First-principles data

GGA-PBEsol run on Mg3SeTe2 (P3m1) finished: lattice constant a = 4.431 Å, lattice constant c = 10.88 Å, density = 3.653 g/cm³, mean distance to the nearest neighbour = 2.676 Å, shortest distance from Mg to its first shell of neighbours = 2.570 Å, longest distance from Mg to its first shell of neighbours = 2.785 Å
GGA-PBEsol run on Fe2PtNi5 (Pmmm), -1.2% (100) biaxial strain finished: lattice constant a = 3.615 Å, lattice constant b = 3.525 Å, lattice constant c = 7.006 Å, density = 11.16 g/cm³, mean distance to the nearest neighbour = 2.456 Å, shortest distance from Fe to its first shell of neighbours = 2.424 Å
GGA-PBEsol run on TiV2NbO8 (Pm), [001] axis strained uniaxially by +3% finished: lattice constant a = 5.762 Å, lattice constant b = 3.819 Å, lattice constant c = 9.022 Å, density = 3.100 g/cm³, mean distance to the nearest neighbour = 1.846 Å, shortest distance from Nb to its first shell of neighbours = 1.839 Å
GGA-PBEsol run on Li2Ni3Ga (R-3m) finished: lattice constant a = 4.748 Å, lattice constant c = 11.65 Å, density = 5.686 g/cm³, mean distance to the nearest neighbour = 2.500 Å, shortest distance from Ga to its first shell of neighbours = 2.377 Å, longest distance from Ga to its first shell of neighbours = 2.377 Å
GGA-PBEsol run on YInN2 (C2/m), +1% uniaxial strain along [100] finished: lattice constant a = 17.62 Å, lattice constant b = 3.375 Å, lattice constant c = 5.790 Å, density = 7.089 g/cm³, mean distance to the nearest neighbour = 2.349 Å, shortest distance from Y to its first shell of neighbours = 2.332 Å
GGA-PBEsol run on HfZrO4 (Pban) finished: lattice constant a = 5.050 Å, lattice constant b = 5.153 Å, lattice constant c = 5.047 Å, density = 8.438 g/cm³, mean distance to the nearest neighbour = 2.056 Å, shortest distance from Zr to another atom = 2.086 Å
GGA-PBEsol run on MgCd2Mn3Te6 (P4/mmm) finished: lattice constant a = 4.105 Å, lattice constant c = 17.62 Å, density = 6.597 g/cm³, mean distance to the nearest neighbour = 2.894 Å, shortest distance from Cd to its first shell of neighbours = 2.903 Å, longest distance from Cd to its first shell of neighbours = 2.995 Å
GGA-PBE run on Co4SiSb2 (I4/mcm) finished: lattice constant a = 9.322 Å, lattice constant c = 4.588 Å
GGA-PBEsol run on CuFeF4 (Cmmm) finished: lattice constant a = 6.619 Å, lattice constant b = 6.844 Å, lattice constant c = 3.110 Å, density = 4.606 g/cm³, mean distance to the nearest neighbour = 1.993 Å
GGA-PBE run on Hf3Zr2N5 (R-3m) finished: lattice constant a = 3.224 Å, lattice constant c = 39.50 Å, density = 11.04 g/cm³, mean distance to the nearest neighbour = 2.266 Å, shortest distance from Hf to its first shell of neighbours = 2.248 Å, longest distance from Hf to its first shell of neighbours = 2.276 Å
GGA-PBEsol run on CuPt-ordered In2PAs (R3m) finished: lattice constant a = 4.231 Å, lattice constant c = 20.74 Å, density = 5.199 g/cm³, mean distance to the nearest neighbour = 2.570 Å, shortest distance from P to its first shell of neighbours = 2.549 Å, longest distance from P to its first shell of neighbours = 2.573 Å
GGA-PBEsol run on alpha-beryllium oxide, -1% (0001) biaxial strain finished: lattice constant a = 2.669 Å, lattice constant c = 4.394 Å, density = 3.064 g/cm³, mean distance to the nearest neighbour = 1.634 Å, shortest distance from Be to its first shell of neighbours = 1.634 Å, longest distance from Be to its first shell of neighbours = 1.653 Å; vs measured: unstrained BeO (P63mc): a = 2.69 Å; unstrained BeO (bromellite, P63mc): density 3.02 g/cm³
DFT-LDA run on PdAu2In2Sb (P-4m2) finished: lattice constant a = 4.482 Å, lattice constant c = 6.459 Å, density = 10.90 g/cm³, mean distance to the nearest neighbour = 2.757 Å
rev-vdW-DF2 run on Ge2BiGaS5 (P3m1), at 1.5 GPa finished: lattice constant a = 3.775 Å, lattice constant c = 14.99 Å, density = 5.244 g/cm³, mean distance to the nearest neighbour = 2.610 Å, shortest distance from S to its first shell of neighbours = 2.426 Å, longest distance from S to its first shell of neighbours = 2.962 Å
GGA-PBE run on InHgAsS3 (Cc) finished: lattice constant a = 7.056 Å, lattice constant b = 11.73 Å, lattice constant c = 8.226 Å, density = 5.069 g/cm³, mean distance to the nearest neighbour = 2.430 Å, β of the conventional cell = 110.6 °
GGA-PBE run on SnBiSbTe4, two-dimensional crystal finished: lattice constant a = 4.401 Å, mean distance to the nearest neighbour = 3.100 Å, height between the outermost atoms = 11.22 Å
GGA-PBEsol run on Zn5S2Te3 (R3m) finished: lattice constant a = 4.098 Å, lattice constant c = 50.18 Å, density = 5.282 g/cm³, mean distance to the nearest neighbour = 2.442 Å, shortest distance from Zn to its first shell of neighbours = 2.311 Å, longest distance from Zn to its first shell of neighbours = 2.625 Å
GGA-PBEsol run on Ga2AlP3 (I-4m2), -1% (110) biaxial strain finished: lattice constant a = 3.853 Å, lattice constant c = 16.17 Å, density = 3.589 g/cm³, mean distance to the nearest neighbour = 2.350 Å, shortest distance from P to its first shell of neighbours = 2.348 Å, longest distance from P to its first shell of neighbours = 2.354 Å
GGA-PBEsol run on Co5Pd3 (Pm) finished: lattice constant a = 4.502 Å, lattice constant b = 2.601 Å, lattice constant c = 8.300 Å, density = 10.49 g/cm³, mean distance to the nearest neighbour = 2.464 Å, β of the conventional cell = 90.25 °
GGA-PBE run on PbAs2Sb2O9 (I4/mmm), P = 2.5 GPa finished: lattice constant a = 4.088 Å, lattice constant c = 25.14 Å, density = 5.885 g/cm³, mean distance to the nearest neighbour = 2.009 Å, shortest distance from O to its first shell of neighbours = 1.726 Å, longest distance from O to its first shell of neighbours = 2.108 Å
GGA-PBEsol run on AuCo4In3 (P-6m2), P = 2.5 GPa finished: lattice constant a = 2.861 Å, lattice constant c = 17.89 Å, density = 10.17 g/cm³, mean distance to the nearest neighbour = 2.555 Å, shortest distance from In to its first shell of neighbours = 2.734 Å, longest distance from In to its first shell of neighbours = 2.861 Å
DFT-LDA run on β-quartz silica, +2% (11-20) biaxial strain finished: lattice constant a = 5.091 Å, lattice constant c = 5.640 Å, density = 2.415 g/cm³, mean distance to the nearest neighbour = 1.611 Å, shortest distance from Si to its first shell of neighbours = 1.608 Å, longest distance from Si to its first shell of neighbours = 1.615 Å; vs measured: unstrained SiO2 (high quartz (hexagonal, called α in source), P6222): density 2.533 g/cm³ (high-temperature form); unstrained SiO2 (β-quartz, P6222): a = 4.997, c = 5.458 Å (high-temperature phase, listed with 575 C)
GGA-PBEsol run on SnSi3Ge4 (P-43m) finished: lattice constant a = 5.688 Å, density = 4.453 g/cm³, mean distance to the nearest neighbour = 2.447 Å, shortest distance from Ge to its first shell of neighbours = 2.429 Å, longest distance from Ge to its first shell of neighbours = 2.573 Å
GGA-PBE run on TbFe4B4 (P4_2/n) finished: lattice constant a = 6.954 Å, lattice constant c = 3.813 Å
GGA-PBEsol run on zirconium nitride (ZrN) (P6_3/mmc), NiAs-type input structure finished: lattice constant a = 3.171 Å, lattice constant c = 5.644 Å, density = 7.112 g/cm³, mean distance to the nearest neighbour = 2.311 Å, shortest distance from Zr to another atom = 2.311 Å; vs measured: ZrN (Fm-3m): density 7.35 g/cm³ (theoretical full density)
r²SCAN run on Ga3P2Sb (P3m1), -1% biaxial strain in the (0001) plane finished: lattice constant a = 3.973 Å, lattice constant c = 9.914 Å, density = 4.815 g/cm³, mean distance to the nearest neighbour = 2.395 Å, shortest distance from Ga to its first shell of neighbours = 2.344 Å, longest distance from Ga to its first shell of neighbours = 2.641 Å
r2SCAN+D3(BJ) run on InSbSe3 (R3m), -0.75% (0001) biaxial strain finished: lattice constant a = 3.971 Å, lattice constant c = 28.62 Å, density = 6.036 g/cm³, mean distance to the nearest neighbour = 2.748 Å, shortest distance from In to its first shell of neighbours = 2.658 Å, longest distance from In to its first shell of neighbours = 2.901 Å; vs measured: unstrained InSbSe3 (α, orthorhombic): density 6.07 g/cm³
GGA-PBE run on CaNiSb (I4_1md) finished: lattice constant a = 4.305 Å, lattice constant c = 44.66 Å
GGA-PBEsol run on Hf2TiC3 (P2/m), -3.6% (001) biaxial strain finished: lattice constant a = 5.328 Å, lattice constant b = 3.080 Å, lattice constant c = 7.982 Å, density = 11.18 g/cm³, mean distance to the nearest neighbour = 2.201 Å, shortest distance from C to its first shell of neighbours = 2.183 Å
GGA-PBE run on molybdenum trisulfide (MoS3), two-dimensional crystal finished: lattice constant a = 4.429 Å, mean distance to the nearest neighbour = 2.194 Å, shortest distance from S to its first shell of neighbours = 2.113 Å, longest distance from S to its first shell of neighbours = 2.847 Å
r²SCAN run on SnSi3 (P3m1) finished: lattice constant a = 4.033 Å, lattice constant c = 13.32 Å, density = 3.592 g/cm³, mean distance to the nearest neighbour = 2.417 Å
GGA-PBE run on ZnSnPAs (R3m) finished: lattice constant a = 4.138 Å, lattice constant c = 20.06 Å, density = 4.855 g/cm³, mean distance to the nearest neighbour = 2.490 Å